First-principles data

formula  symmetry  method  result
Fe₂KSe₃  Cmcm, no. 63  r2SCAN  rms displacement of K along the a axis at 298 K 0.208 Å; rms displacement of K along the b axis at 298 K 0.258 Å; rms displacement of K along c at 298 K 0.196 Å; rms displacement of Fe along the a axis at 298 K 0.126 Å; rms displacement of Fe along the b axis at 298 K 0.153 Å; rms displacement of Fe along c at 298 K 0.110 Å
alpha-BiSeO₃Cl  -  r2SCAN  rms displacement of Bi along the a axis at 298 K 0.119 Å; rms displacement of Bi along the b axis at 298 K 0.102 Å; rms displacement of Bi along c at 298 K 0.099 Å; rms displacement of Se along the a axis at 298 K 0.119 Å; rms displacement of Se along the b axis at 298 K 0.099 Å; rms displacement of Se along c at 298 K 0.107 Å
ordered Ge₀.₃₁₂₅Si₀.₆₈₇₅  Cm, no. 8  r2SCAN  rms displacement of Ge along the a axis at 298 K 0.078 Å; rms displacement of Ge along the b axis at 298 K 0.081 Å; rms displacement of Ge along c at 298 K 0.080 Å; rms displacement of Si along the a axis at 298 K 0.077 Å; rms displacement of Si along the b axis at 298 K 0.081 Å; rms displacement of Si along c at 298 K 0.080 Å
IrSnCuS₄  Imma, no. 74  r2SCAN  rms displacement of Ir along the a axis at 298 K 0.062 Å; rms displacement of Ir along the b axis at 298 K 0.057 Å; rms displacement of Ir along c at 298 K 0.060 Å; rms displacement of S along the a axis at 298 K 0.076 Å; rms displacement of S along the b axis at 298 K 0.072 Å; rms displacement of S along c at 298 K 0.072 Å
Rb4La3YS8  R-3m  r2SCAN+rVV10  rms displacement of Rb along c at 298 K 0.113 Å; 298 K rms displacement ⟨u_⊥c²⟩^(1/2) of rubidium atoms 0.134 Å; rms displacement of La along c at 298 K 0.103 Å; 298 K rms displacement ⟨u_⊥c²⟩^(1/2) of lanthanum atoms 0.083 Å; rms displacement of Y along c at 298 K 0.100 Å; 298 K rms displacement ⟨u_⊥c²⟩^(1/2) of yttrium atoms 0.085 Å
Cr2(PO4)(P2O7)  C2/c  r2SCAN+U  rms displacement of O along the a axis at 298 K 0.085 Å; rms displacement of O along the b axis at 298 K 0.093 Å; rms displacement of O along c at 298 K 0.091 Å
NiMg₅O₆  C2/m, no. 12  r2SCAN+U  rms displacement of Mg along the a axis at 298 K 0.063 Å; rms displacement of Mg along the b axis at 298 K 0.063 Å; rms displacement of Mg along c at 298 K 0.063 Å; rms displacement of Ni along the a axis at 298 K 0.058 Å; rms displacement of Ni along the b axis at 298 K 0.058 Å; rms displacement of Ni along c at 298 K 0.058 Å
NiPSe₃  C2/m, no. 12  r2SCAN+rVV10  rms displacement of Ni along the a axis at 298 K 0.090 Å; rms displacement of Ni along the b axis at 298 K 0.092 Å; rms displacement of Ni along c at 298 K 0.118 Å; rms displacement of P along the a axis at 298 K 0.080 Å; rms displacement of P along the b axis at 298 K 0.080 Å; rms displacement of P along c at 298 K 0.105 Å